gas-phase reaction Ge2H6 + NH3 → GeH2(GeH3)(NH2) + H2 / r2SCAN-D4//PBE0-D3(BJ) (remark: not checked against measurements) / enthalpy change of the reaction at 298 K: 17.9 kJ/mol
the gas-phase reaction Ta(NMe2)5 + NH3 → Ta(NH2)(NMe2)4 + HNMe2 / r2SCAN-D4//PBE0-D3(BJ) (remark: not checked against measurements) / enthalpy change of the reaction at 298 K: -4.4 kJ/mol
gas-phase reaction In(OiPr)3 → InH(OiPr)2 + Me2CO / r2SCAN-D4//PBE0-D3(BJ) (remark: not checked against measurements) / enthalpy change of the reaction at 298 K: 74.8 kJ/mol
gas-phase reaction cyclo[C(CH3)(SiI3)CHCHCHCH] → cyclo[CHCHCHCHCI(CH3)] + SiI2 / RPBE//PBE0-D3(BJ) (remark: not checked against measurements) / molar reaction enthalpy at 298 K: 199.6 kJ/mol
gas-phase reaction MoO2Cl2 + C6H5OH → MoO2(OC6H5)Cl + HCl, second reactant: a molecular model of a phenolic hydroxyl; surface modeled: an oxidised carbon mask, or a resist / ωB97M-V//ωB97X-D3(BJ) (remark: not checked against measurements) / ΔH of reaction at 298 K: 11.3 kJ/mol / free enthalpy of reaction ΔrG at 100 °C and 1 bar: 19.5 kJ/mol / free enthalpy of reaction ΔrG at 200 °C and 1 bar: 22.6 kJ/mol / free enthalpy of reaction ΔrG at 300 °C and 1 bar: 25.7 kJ/mol / free enthalpy of reaction ΔrG at 400 °C and 1 bar: 29.0 kJ/mol
the gas-phase reaction TiCpEt3 → TiCpHEt2 + C2H4 / ωB97M(2)//PBE0-D3(BJ) (remark: not checked against measurements) / enthalpy change of the reaction at 298 K: 116.2 kJ/mol
the gas-phase reaction Hf(MeCp)2(CH3)2 + cyclo[CH2SiH2CH2SiH2] → Hf(CH2SiH2CH2SiH2CH3)(MeCp)2(CH3), second reactant: a molecular model of a carbosilane ring of two Si; surface modeled: a low-k organosilicate / PBE0-D3(BJ)//ωB97X-D3(BJ) (remark: not checked against measurements) / ΔH of reaction at 298 K: -109.6 kJ/mol
Al(C₂H₅)₃ + HCl → Al(C₂H₅)₂Cl + C₂H₆ (gas-phase protonolysis) / CCSD(T)//ωB97X-D3(BJ) / ΔH of reaction at 298 K: -183.4 kJ/mol
the gas-phase reaction Zn(C2H5)(dmap) → ZnH(C2H5) + CH3N(CH3)CH2C(CH3)O, dmap: 1-dimethylamino-2-propoxide / rev-vdW-DF2//PBE0-D3(BJ) (remark: not checked against measurements) / molar reaction enthalpy at 298 K: 133.1 kJ/mol
gas-phase reaction SiBr3N(CH3)2 → SiBr3NCH3 + CH3 / CCSD(T)//PBE0-D3(BJ) / molar reaction enthalpy at 298 K: 364.5 kJ/mol
the gas-phase reaction Ti(NEtMe)4 + HF → TiF(NEtMe)3 + HNEtMe / r2SCAN-D4//PBE0-D3(BJ) (remark: not checked against measurements) / enthalpy change of the reaction at 298 K: -123.2 kJ/mol
gas-phase reaction HN(CH3)2 + cyclo[OSiH2OSiH2] → CH3N(CH3)SiH2OSiH2OH, second reactant: a molecular model of a siloxane ring of two Si; surface modeled: silica / PBE0-D3(BJ)//ωB97X-D3(BJ) (remark: not checked against measurements) / ΔH of reaction at 298 K: -91.0 kJ/mol
the gas-phase reaction Pb(OiPr)4 → Pb(OH)(OiPr)3 + propene / r2SCAN-D4//PBE0-D3(BJ) (remark: not checked against measurements) / enthalpy change of the reaction at 298 K: 74.5 kJ/mol
gas-phase reaction Li(dmap) + H2O → Li(OH) + Hdmap, dmap: 1-dimethylamino-2-propoxo / ωB97M(2)//PBE0-D3(BJ) (remark: not checked against measurements) / enthalpy change of the reaction at 298 K: 44.1 kJ/mol
the gas-phase addition RuO4 + H2 → RuO2(OH)2 / PBE0-D3(BJ)//ωB97X-D3(BJ) (remark: not checked against measurements) / ΔH of reaction at 298 K: -239.4 kJ/mol
gas-phase reaction GaI3 + H2S → GaI2(SH) + HI / PBE0-D3(BJ) (remark: not checked against measurements) / enthalpy change of the reaction at 298 K: 35.2 kJ/mol / ΔS of reaction at T = 298 K and p = 1 bar: 9 J/(mol K)